{"compound": "KLiCoO3", "space_group": "Cmcm", "method": "r²SCAN+U", "distance to the next valence band of its spin [eV]": 0.24}
{"compound": "Tl2YPuO6", "space_group": "Fm-3m", "method": "r2SCAN meta-GGA", "distance to the next valence band of its spin [eV]": 0.57}
{"compound": "C14H18CoN12O8", "space_group": "P-1", "method": "r²SCAN+rVV10", "distance to the next valence band of its spin [eV]": 0.03, "distance to the valence top of the other spin [eV]": 0.37}
{"compound": "BaNi3(CO3)4", "space_group": "R32", "method": "r²SCAN+U", "distance to the next valence band of its spin [eV]": 0.25}
{"compound": "K2La2PaSe6", "space_group": "C2/m", "method": "r²SCAN+rVV10", "distance to the next valence band of its spin [eV]": 1.77, "distance to the valence top of the other spin [eV]": 1.81}
{"compound": "NaMnPO4", "space_group": "Cmcm", "method": "r²SCAN+U", "distance to the next valence band of its spin [eV]": 0.29}
{"compound": "TlAgInCl6", "space_group": "C2", "method": "r²SCAN+rVV10", "distance to the next valence band of its spin [eV]": 0.13}
{"compound": "FeSbO4", "space_group": "Cmmm", "method": "r²SCAN+U", "distance to the next valence band of its spin [eV]": 0.00}
{"compound": "CsPdUS3", "space_group": "Cmcm", "method": "r²SCAN+rVV10", "distance to the next valence band of its spin [eV]": 0.00}
{"compound": "Li3BaCrN3", "space_group": "R-3", "method": "r2SCAN meta-GGA", "distance to the next valence band of its spin [eV]": 0.02}
{"compound": "Rb3La3USe8", "space_group": "R-3m", "method": "r²SCAN+rVV10", "distance to the next valence band of its spin [eV]": 0.03}
{"compound": "CdI2-type VCl2", "space_group": "P-3m1", "method": "r²SCAN+U+rVV10", "distance to the next valence band of its spin [eV]": 0.00}
{"compound": "CaY2MoO6", "space_group": "P1", "method": "r²SCAN+U", "distance to the next valence band of its spin [eV]": 0.01}
{"compound": "CuCrZrS4", "space_group": "P2/m", "method": "r2SCAN meta-GGA", "distance to the next valence band of its spin [eV]": 0.01}
{"compound": "NaCmTiO4", "space_group": "P4/nmm", "method": "r2SCAN meta-GGA", "distance to the next valence band of its spin [eV]": 0.25}
{"compound": "K3AgNp2S6", "space_group": "C2/m", "method": "r²SCAN+rVV10", "distance to the next valence band of its spin [eV]": 0.00}
{"compound": "K4CeSm3S8", "space_group": "R-3m", "method": "r²SCAN+rVV10", "distance to the next valence band of its spin [eV]": 1.99, "distance to the valence top of the other spin [eV]": 1.97}
{"compound": "KTiCl3", "space_group": "P1", "method": "r²SCAN+U+rVV10", "distance to the next valence band of its spin [eV]": 0.03}
{"compound": "KIrCl6", "space_group": "C2/c", "method": "r²SCAN+rVV10", "distance to the next valence band of its spin [eV]": 0.04}
{"compound": "LiAgCuCl4", "space_group": "Imma", "method": "r2SCAN meta-GGA", "distance to the next valence band of its spin [eV]": 0.00}
{"compound": "MnZrBr6", "space_group": "P-31c", "method": "r²SCAN+U+rVV10", "distance to the next valence band of its spin [eV]": 0.00}
{"compound": "La3Cr2AmV2O12", "space_group": "P2", "method": "r²SCAN+U", "distance to the next valence band of its spin [eV]": 0.02}
{"compound": "FrFeMo2O8", "space_group": "P-3", "method": "r²SCAN+U", "distance to the next valence band of its spin [eV]": 0.01}
{"compound": "Tl4CePm3S8", "space_group": "R-3m", "method": "r²SCAN+rVV10", "distance to the next valence band of its spin [eV]": 0.93, "distance to the valence top of the other spin [eV]": 0.90}
{"compound": "CmTaO4", "space_group": "C2/c", "method": "r2SCAN meta-GGA", "distance to the next valence band of its spin [eV]": 0.10}
{"compound": "Zn2Co3O8", "space_group": "P-1", "method": "r²SCAN+U", "distance to the next valence band of its spin [eV]": 0.08}
{"compound": "K2AgYbCl6", "space_group": "R-3m", "method": "r²SCAN+rVV10", "distance to the next valence band of its spin [eV]": 0.00}
{"compound": "CaMn(SO4)2", "space_group": "C2/m", "method": "r²SCAN+U", "distance to the next valence band of its spin [eV]": 0.28}
{"compound": "NaGaCr4S8", "space_group": "F-43m", "method": "r2SCAN meta-GGA", "distance to the next valence band of its spin [eV]": 0.00}
{"compound": "Li4OsO5", "space_group": "I4/m", "method": "r2SCAN meta-GGA", "distance to the next valence band of its spin [eV]": 0.02}
{"compound": "Li3MnAsO6", "space_group": "C2", "method": "r²SCAN+U", "distance to the next valence band of its spin [eV]": 0.06}
{"compound": "La2CoPtO6", "space_group": "R-3", "method": "r²SCAN+U", "distance to the next valence band of its spin [eV]": 0.01}